HSE06 run on missing C atom near the interface of SiO2 on the polar faces of 4H-SiC, C-terminated (000-1) 4H-SiC/SiO2 interface 2, site 5.8 Å from it on the 4H-SiC side, bonded to 4 Si (remark: one site in one model; this method missed its lab check) finished: 29Si isotropic hyperfine interaction at the main spin-bearing atom, charge state +1 = -213.8 MHz
HSE06 run on an O vacancy near the interface of SiO2 on Si(001), 0.6 Å into the amorphous SiO2 from interface 2, at a site bonded to 2 Si (remark: one site in one model; this method missed its lab check) finished: 29Si isotropic hyperfine interaction at the main spin-bearing atom, charge state +1 = -1030.0 MHz
HSE06 run on nitrogen vacancy near the Si4O5N2/Si(001) interface, site in the amorphous Si4O5N2 film, 1.7 Å off interface 1, CN = 3 (Si) (remark: one site in one model; this method missed its lab check) finished: 29Si isotropic hyperfine interaction at the main spin-bearing atom, charge state 0 = -790.9 MHz
HSE06 run on N vacancy near the interface, SiO2 on Si3N4, site in the amorphous Si3N4 film, 0.3 Å off interface 2, CN = 3 (Si) (remark: one site in one model; this method missed its lab check) finished: 29Si isotropic hyperfine interaction at the main spin-bearing atom, charge state 0 = -950.0 MHz
HSE06 run on near-interface Si vacancy in a pseudomorphic Si0.75Ge0.25/Si(001) heterostructure, 4.8 Å inside the Si0.75Ge0.25 layer from interface no. 1, 4-fold Si coordination (remark: one site in one model; this method missed its lab check) finished: 29Si isotropic hyperfine interaction at the main spin-bearing atom, charge state -1 = -383.2 MHz